DFT results

GeSe2 in the amorphous state, reaction Ge-Se + HCl → Ge-Cl + H-Se of one molecule with one Ge-Se bond, attack at the Ge of one GeSe4 unit, 2.4 Å bond picked for low final-state energy, leaving Se shared by 2 Ge with a bridging angle of 79°; r2SCAN+rVV10 (remark: a learned potential made the glass); calculated HOMO–LUMO gap at Γ of the initial molecule-free cell: 1.28 eV; calculated Γ-point electronic gap of the cell in the initial state (molecule in place, not yet reacted): 1.27 eV; calculated Γ-point electronic gap of the cell in the reaction's final state: 1.29 eV
GeS2 in the amorphous state, reaction S-S + H2 → S-H + H-S of one molecule with one S-S bond, at one 2.06 Å bond picked for a low transition state, for a low product and as typical, with the attacked S bonded to 1 S and 1 Ge, and the leaving S to 1 S and 1 Ge at an angle of 101° to the bond; PBE0-D3(BJ) on r2SCAN+rVV10 geometries (remark: a learned potential made the glass); calculated HOMO–LUMO gap at Γ of the initial molecule-free cell: 2.72 eV; calculated Γ-point electronic gap of the cell in the initial state (molecule in place, not yet reacted): 2.72 eV; calculated E_g(Γ) at the transition state: 2.53 eV; calculated Γ-point electronic gap of the cell in the reaction's final state: 2.69 eV